DFT results

DFT (PBEsol) run on FeIr7 in Fm-3m, at 5 GPa (remark: not the ground state) finished: magnetization M = 0.4 μ_B/atom